Relaxed structures from a DFT study of Mg on In's site at the In core of the 30° Shockley partial in InP (F-43m)

They can include metastable forms and reference structures, such as a clean host or a free molecule. Learned potentials proposed many of the starting structures, and made any amorphous part.

The defect in the dipole's cell (In287MgP288, charge -1), relaxed in r2SCAN:
576
Lattice="22.3452 -20.4671 0.9988 21.172 20.4671 -0.9253 0 0 16.707" pbc="T T T"
P 13.006 9.793 -0.405
P 27.514 9.77 -0.255
In 15.436 10.635 -0.274
In 29.91 10.638 -0.337
P 17.896 6.389 -0.227
P 25.146 6.372 -0.194
In 20.317 7.227 -0.19
In 27.561 7.208 -0.244
P 20.285 9.783 -0.205
In 22.701 10.626 -0.2
P 15.466 13.195 -0.247
P 22.699 13.184 -0.161
In 17.89 14.046 -0.17
In 25.106 14.033 -0.196
In 25.223 3.816 -0.13
P 17.964 16.602 -0.075
P 25.13 16.59 -0.113
In 20.386 17.472 -0.054
In 15.859 0.442 0.034
In 22.94 0.415 0.024
P 13.521 -0.481 0.14
In 27.999 -2.971 0.236
In 13.547 -3.038 0.294
P 30.53 -7.224 0.391
P 32.976 -3.735 0.37
In 11.175 -6.574 0.487
In 32.95 -6.311 0.484
P 11.225 -4.055 0.495
P 8.735 -7.283 0.62
In 6.346 -3.006 0.74
In 35.418 -2.914 0.85
P 6.395 -0.442 0.874
In 4.061 0.47 0.996
P 42.964 -0.438 1.102
In 40.566 0.427 1.17
P 4.41 3.005 1.247
P 35.612 -0.39 1.28
In 6.86 3.835 1.306
P 6.923 6.392 1.421
In 35.901 3.871 1.506
P 9.977 -0.639 1.633
P 35.967 6.431 1.565
In 9.361 7.21 1.617
P 11.893 2.922 1.718
P 33.515 3.161 1.704
In 31.172 7.27 1.738
P 31.128 9.827 1.728
In 11.796 10.679 1.664
In 14.303 3.828 1.844
P 14.245 6.385 1.764
P 28.773 6.376 1.83
P 16.655 9.788 1.825
In 26.318 10.619 1.842
In 28.851 3.806 1.928
P 21.527 6.377 1.905
In 16.671 7.23 1.852
In 23.944 7.218 1.897
P 23.906 9.777 1.884
In 19.076 10.634 1.882
P 19.092 13.192 1.921
P 26.306 13.179 1.877
In 21.507 14.045 1.937
P 31.263 -0.44 1.986
P 19.183 2.976 1.953
P 26.431 2.972 1.957
In 21.599 3.821 1.969
P 21.566 16.603 2.03
In 23.976 17.468 2.002
P 24.173 -0.441 2.109
In 12.245 0.41 2.143
In 19.346 0.426 2.133
In 26.576 0.42 2.074
P 16.945 -0.428 2.184
P 19.53 -17.481 2.3
In 21.933 -16.619 2.251
P 22.006 -14.06 2.336
In 24.42 -13.21 2.342
In 21.993 -6.393 2.339
P 21.927 -3.837 2.262
In 17.1 -2.982 2.299
In 24.342 -2.991 2.27
In 33.502 0.71 2.328
In 17.187 -13.198 2.399
P 24.445 -10.651 2.372
P 17.201 -10.64 2.428
In 19.606 -9.796 2.377
In 26.865 -9.804 2.417
P 19.583 -7.239 2.358
P 26.857 -7.246 2.384
In 14.749 -6.409 2.449
P 14.707 -3.85 2.409
P 29.235 -3.834 2.356
In 31.654 -2.928 2.393
In 29.279 -6.388 2.459
In 9.963 -3.106 2.479
P 31.728 -10.682 2.561
In 12.371 -9.83 2.573
P 12.355 -7.274 2.611
P 34.163 -7.215 2.6
In 7.534 -6.44 2.719
In 36.597 -6.392 2.829
P 7.559 -3.885 2.778
In 7.827 0.43 2.804
P 36.657 -3.837 2.921
In 39.101 -3.001 3.019
P 2.976 -0.438 3.103
P 39.365 -0.455 3.237
In 0.586 0.437 3.163
In 36.969 0.387 3.35
P 8.137 2.931 3.378
P 37.09 2.966 3.571
In 10.594 3.728 3.745
P 10.586 6.312 3.728
In 34.733 7.248 3.666
Mg 32.381 3.957 3.81
P 32.346 6.455 3.796
In 13.002 7.217 3.834
P 13.006 9.79 3.772
In 29.933 10.647 3.832
In 27.572 7.223 3.919
P 27.528 9.785 3.919
In 15.432 10.641 3.903
P 15.455 13.203 3.93
P 15.526 2.971 3.97
P 30.064 2.968 3.981
In 17.955 3.818 4.027
In 25.225 3.817 4.039
P 17.889 6.375 3.952
P 25.157 6.376 3.98
In 20.311 7.222 3.988
P 20.288 9.78 3.971
In 22.704 10.631 3.976
P 22.715 13.192 4.014
In 17.88 14.046 4.011
In 25.126 14.048 3.979
In 30.102 0.421 4.104
P 22.815 2.971 4.064
P 17.943 16.602 4.113
P 25.191 16.613 4.061
In 20.362 17.467 4.127
P 27.722 -0.462 4.197
P 20.58 -0.437 4.207
In 15.66 0.425 4.236
In 22.976 0.419 4.189
P 23.133 -17.472 4.337
In 25.551 -16.61 4.342
In 20.719 -2.989 4.346
In 18.303 -16.631 4.396
P 25.63 -14.053 4.435
In 20.79 -13.212 4.43
P 23.206 -7.245 4.436
In 18.376 -6.396 4.45
P 25.56 -3.85 4.377
P 18.317 -3.841 4.38
In 27.981 -2.994 4.418
P 13.22 -0.437 4.369
P 18.386 -14.066 4.473
In 28.054 -13.206 4.501
P 20.811 -10.65 4.463
P 28.092 -10.645 4.517
In 15.995 -9.805 4.527
In 23.224 -9.802 4.457
P 15.975 -7.249 4.52
In 25.625 -6.403 4.462
P 32.989 -3.724 4.541
In 13.474 -2.989 4.476
P 13.604 -10.665 4.623
In 30.52 -9.791 4.629
P 30.534 -7.22 4.567
In 11.114 -6.366 4.672
In 32.953 -6.303 4.658
P 11.057 -3.77 4.689
P 8.732 -7.261 4.797
In 6.434 -3 4.908
In 35.454 -2.955 5.019
P 6.74 -0.439 4.998
In 4.295 0.429 5.137
In 33.585 0.692 5.135
P 42.882 -0.441 5.291
In 40.489 0.431 5.37
P 4.448 2.984 5.413
P 35.831 -0.464 5.48
In 6.885 3.819 5.463
P 6.935 6.381 5.584
In 35.914 3.88 5.683
P 35.974 6.438 5.736
In 9.365 7.21 5.785
In 11.796 10.681 5.839
P 11.841 2.887 5.925
P 33.543 3.122 5.852
P 14.231 6.362 5.945
In 31.165 7.28 5.866
P 31.125 9.833 5.916
In 14.274 3.797 6.032
In 28.824 3.812 6.009
P 28.768 6.381 6.002
In 16.659 7.219 6.027
P 16.65 9.779 5.998
In 26.316 10.614 6.014
P 19.19 2.975 6.127
P 26.414 2.97 6.138
In 21.605 3.82 6.144
P 21.529 6.376 6.08
In 23.945 7.216 6.066
P 23.905 9.774 6.06
In 19.073 10.628 6.056
P 19.094 13.187 6.092
P 26.299 13.172 6.059
In 21.509 14.044 6.107
P 31.461 -0.378 6.171
P 21.574 16.603 6.193
In 23.983 17.478 6.158
P 16.967 -0.437 6.281
P 24.144 -0.446 6.303
In 19.362 0.425 6.268
In 26.538 0.418 6.269
In 21.919 -16.615 6.43
P 21.923 -3.84 6.449
P 19.513 -17.478 6.474
P 22 -14.057 6.513
In 24.412 -13.199 6.52
P 24.446 -10.641 6.548
P 19.58 -7.238 6.543
In 21.991 -6.395 6.521
P 14.708 -3.859 6.535
P 29.258 -3.815 6.529
In 17.1 -2.99 6.455
In 24.337 -2.994 6.451
In 17.194 -13.195 6.574
P 17.202 -10.637 6.611
In 19.606 -9.795 6.557
In 26.868 -9.795 6.596
P 26.866 -7.236 6.561
In 14.755 -6.417 6.605
In 29.29 -6.373 6.635
In 31.68 -2.891 6.564
In 12.103 0.402 6.564
P 31.73 -10.683 6.735
In 12.371 -9.836 6.698
P 12.358 -7.282 6.699
P 34.161 -7.214 6.776
In 7.528 -6.455 6.905
In 9.926 -3.105 6.918
In 36.594 -6.394 7.017
P 7.527 -3.905 6.999
P 36.645 -3.839 7.125
In 39.083 -2.987 7.207
P 3.007 -0.426 7.19
In 7.683 0.447 7.231
In 0.61 0.437 7.277
P 39.312 -0.438 7.461
In 36.914 0.459 7.596
P 8.092 2.967 7.58
P 9.933 -0.63 7.743
P 37.105 3.011 7.758
In 34.752 7.267 7.832
In 10.562 3.747 7.942
In 32.387 3.883 7.94
P 10.577 6.326 7.907
P 13.007 9.793 7.948
P 32.346 6.448 7.957
In 12.998 7.221 8.01
In 29.91 10.638 8.009
P 15.555 2.976 8.142
P 30.002 3.005 8.128
P 17.896 6.389 8.126
In 27.559 7.209 8.089
P 20.285 9.783 8.148
P 27.514 9.77 8.098
In 15.436 10.635 8.079
P 15.467 13.195 8.105
In 30.18 0.461 8.201
P 22.808 2.967 8.247
In 17.969 3.837 8.197
In 25.218 3.816 8.22
P 25.145 6.373 8.159
In 20.317 7.227 8.162
In 22.701 10.627 8.151
P 22.699 13.184 8.192
In 17.891 14.046 8.183
In 25.106 14.033 8.156
P 25.13 16.59 8.24
P 27.783 -0.431 8.343
P 17.965 16.602 8.276
In 20.387 17.471 8.298
P 20.532 -0.433 8.394
In 15.858 0.442 8.387
In 22.939 0.414 8.377
P 23.141 -17.473 8.501
In 25.561 -16.613 8.5
In 20.7 -2.986 8.524
P 13.521 -0.481 8.493
In 18.328 -16.619 8.582
P 25.634 -14.056 8.6
In 20.796 -13.206 8.61
P 20.818 -10.647 8.64
In 23.23 -9.797 8.636
P 23.215 -7.24 8.612
In 18.359 -6.393 8.628
In 25.634 -6.392 8.637
P 18.293 -3.835 8.56
P 25.577 -3.836 8.552
In 13.547 -3.038 8.648
In 27.998 -2.973 8.586
P 18.392 -14.058 8.652
In 28.061 -13.219 8.668
P 28.093 -10.654 8.691
In 15.978 -9.802 8.703
P 15.953 -7.242 8.701
P 30.53 -7.225 8.745
P 32.974 -3.735 8.719
P 13.571 -10.636 8.798
In 30.519 -9.796 8.804
In 11.175 -6.574 8.838
In 32.95 -6.312 8.836
P 11.226 -4.055 8.849
P 8.735 -7.284 8.976
In 6.346 -3.007 9.093
In 35.415 -2.92 9.201
P 6.395 -0.442 9.227
In 4.061 0.47 9.348
P 42.966 -0.438 9.455
In 40.569 0.427 9.519
P 35.621 -0.391 9.631
P 4.411 3.005 9.6
In 6.861 3.836 9.659
P 6.924 6.392 9.775
In 35.924 3.88 9.867
P 35.965 6.435 9.909
P 9.976 -0.639 9.986
In 9.361 7.211 9.97
In 31.15 7.28 10.047
In 11.796 10.679 10.018
P 11.893 2.922 10.072
P 33.519 3.129 10.052
P 14.245 6.385 10.117
P 31.127 9.831 10.085
In 14.303 3.828 10.197
In 28.833 3.822 10.237
P 28.762 6.385 10.181
In 16.671 7.23 10.205
In 23.941 7.221 10.247
P 16.655 9.788 10.178
P 23.904 9.779 10.237
In 19.076 10.634 10.235
In 26.315 10.621 10.191
P 26.304 13.181 10.23
P 31.26 -0.448 10.329
P 19.181 2.976 10.308
P 26.427 2.972 10.313
In 21.596 3.822 10.324
P 21.525 6.377 10.258
P 19.092 13.192 10.274
In 21.507 14.045 10.29
In 26.577 0.418 10.424
P 21.567 16.603 10.383
In 23.977 17.469 10.355
P 16.944 -0.428 10.538
P 24.174 -0.44 10.463
In 12.245 0.41 10.496
In 19.345 0.426 10.487
In 21.938 -16.618 10.604
P 21.928 -3.837 10.616
In 24.342 -2.99 10.623
P 19.536 -17.481 10.651
P 22.007 -14.06 10.689
In 17.194 -13.198 10.75
In 24.421 -13.209 10.695
P 24.446 -10.65 10.726
In 19.606 -9.797 10.73
P 19.582 -7.239 10.712
P 26.857 -7.245 10.738
In 21.993 -6.392 10.693
P 29.233 -3.834 10.709
In 17.1 -2.983 10.653
In 31.654 -2.94 10.745
In 33.508 0.663 10.686
P 17.199 -10.641 10.78
In 26.866 -9.803 10.77
In 14.749 -6.41 10.801
In 29.279 -6.389 10.813
P 14.707 -3.85 10.763
In 9.962 -3.105 10.832
P 31.729 -10.682 10.915
In 12.373 -9.828 10.918
P 12.354 -7.273 10.963
P 34.164 -7.214 10.953
In 7.532 -6.438 11.071
P 7.558 -3.884 11.131
In 36.599 -6.393 11.181
In 7.827 0.431 11.157
P 36.659 -3.836 11.272
In 39.105 -3.004 11.371
P 2.978 -0.438 11.456
In 0.589 0.437 11.516
P 39.373 -0.457 11.59
In 36.979 0.378 11.701
P 8.137 2.931 11.732
P 37.102 2.96 11.921
In 34.771 7.26 12.018
In 10.594 3.728 12.099
P 10.586 6.312 12.081
P 32.339 6.519 12.148
P 13.007 9.79 12.126
In 32.381 3.989 12.16
In 13.002 7.217 12.187
In 29.926 10.653 12.185
P 15.525 2.97 12.323
P 30.034 2.972 12.321
P 17.888 6.375 12.306
P 25.152 6.38 12.333
In 20.31 7.223 12.341
In 27.562 7.231 12.272
P 20.287 9.781 12.324
P 27.523 9.79 12.273
In 15.433 10.641 12.256
In 22.703 10.632 12.329
P 15.455 13.203 12.283
In 25.125 14.049 12.333
P 22.814 2.972 12.418
In 17.953 3.818 12.381
In 25.221 3.822 12.394
P 22.715 13.193 12.368
In 17.881 14.045 12.365
P 25.191 16.613 12.415
In 22.976 0.42 12.543
In 30.127 0.394 12.461
P 17.944 16.601 12.467
In 20.364 17.466 12.481
P 20.58 -0.437 12.561
P 27.733 -0.447 12.552
In 15.659 0.425 12.589
P 23.137 -17.473 12.69
In 18.318 -16.63 12.748
In 25.554 -16.61 12.695
P 18.317 -3.842 12.734
P 25.564 -3.843 12.731
In 20.719 -2.989 12.7
P 13.22 -0.437 12.723
P 18.388 -14.065 12.827
P 25.631 -14.053 12.788
In 20.793 -13.21 12.783
P 20.812 -10.649 12.817
In 23.225 -9.8 12.81
P 23.208 -7.242 12.789
In 18.375 -6.398 12.803
In 25.628 -6.398 12.815
In 13.474 -2.99 12.83
In 27.986 -2.987 12.773
In 28.055 -13.205 12.855
P 28.093 -10.643 12.87
In 15.997 -9.806 12.88
P 15.973 -7.251 12.873
P 30.534 -7.218 12.921
P 32.99 -3.724 12.896
P 13.599 -10.66 12.976
In 30.52 -9.79 12.983
In 11.113 -6.365 13.026
In 32.954 -6.304 13.012
P 11.056 -3.77 13.043
P 8.73 -7.257 13.151
In 6.433 -2.998 13.261
In 35.458 -2.963 13.374
P 6.741 -0.438 13.351
In 4.295 0.429 13.491
In 33.597 0.655 13.484
P 42.885 -0.442 13.645
In 40.494 0.43 13.725
P 35.847 -0.469 13.837
P 4.449 2.984 13.767
In 6.885 3.819 13.817
P 6.935 6.382 13.938
In 35.953 3.889 14.031
P 35.975 6.441 14.097
In 9.366 7.211 14.139
P 33.566 3.105 14.207
In 11.796 10.681 14.193
P 11.841 2.887 14.279
P 14.231 6.362 14.299
In 31.144 7.292 14.264
P 31.124 9.84 14.267
In 14.274 3.797 14.386
In 28.823 3.828 14.396
P 21.528 6.376 14.433
P 28.757 6.39 14.356
In 16.659 7.219 14.38
In 23.943 7.218 14.423
P 16.65 9.779 14.351
P 23.903 9.776 14.414
In 19.073 10.628 14.41
In 26.314 10.616 14.372
P 19.094 13.187 14.446
P 26.298 13.173 14.413
P 31.471 -0.375 14.538
P 19.189 2.976 14.481
P 26.419 2.973 14.487
In 21.603 3.821 14.499
In 21.509 14.045 14.462
P 21.574 16.604 14.548
In 23.983 17.478 14.513
P 16.966 -0.438 14.634
In 19.362 0.425 14.622
In 26.54 0.42 14.628
P 24.147 -0.444 14.655
P 19.519 -17.479 14.827
In 21.925 -16.615 14.782
P 21.925 -3.839 14.803
In 17.1 -2.991 14.809
In 24.339 -2.993 14.806
P 22.002 -14.056 14.867
In 17.202 -13.195 14.93
In 24.414 -13.198 14.873
P 24.447 -10.64 14.902
In 19.607 -9.795 14.911
In 26.869 -9.793 14.95
P 19.58 -7.238 14.897
P 26.867 -7.233 14.915
In 21.992 -6.394 14.875
P 14.708 -3.86 14.889
P 29.261 -3.81 14.884
In 31.684 -2.896 14.925
In 12.102 0.402 14.918
P 17.201 -10.638 14.966
In 14.755 -6.417 14.96
In 29.292 -6.371 14.989
P 31.73 -10.683 15.089
In 12.373 -9.833 15.059
P 12.357 -7.28 15.053
P 34.161 -7.214 15.13
In 7.526 -6.452 15.26
In 9.926 -3.104 15.272
In 36.595 -6.396 15.372
P 7.526 -3.903 15.352
P 36.646 -3.841 15.482
P 3.007 -0.426 15.544
In 39.084 -2.989 15.561
In 0.61 0.437 15.633
In 7.683 0.448 15.585
P 39.314 -0.44 15.814
P 8.092 2.967 15.934
In 36.918 0.455 15.966
P 9.932 -0.629 16.097
P 37.109 3.008 16.111
In 34.753 7.267 16.204
In 10.562 3.747 16.296
In 32.391 3.883 16.32
P 10.577 6.326 16.261
P 32.347 6.449 16.318
In 12.998 7.221 16.364
P 15.555 2.976 16.496
P 30.005 3.008 16.491
In 30.182 0.464 16.573
P 22.811 2.968 16.598
In 17.969 3.837 16.552
P 20.533 -0.433 16.746
P 27.784 -0.43 16.699
P 23.141 -17.473 16.856
In 18.331 -16.62 16.933
In 25.561 -16.613 16.854
P 18.293 -3.834 16.913
P 25.578 -3.836 16.906
In 20.701 -2.985 16.877
P 18.393 -14.058 17.008
P 25.634 -14.056 16.953
In 20.796 -13.206 16.964
In 28.061 -13.219 17.021
P 28.093 -10.654 17.044
P 20.819 -10.647 16.994
In 23.23 -9.797 16.99
P 23.216 -7.239 16.966
In 18.36 -6.393 16.983
In 25.634 -6.391 16.991
In 15.979 -9.802 17.061
P 15.953 -7.241 17.055
P 13.572 -10.636 17.156
In 30.519 -9.796 17.158
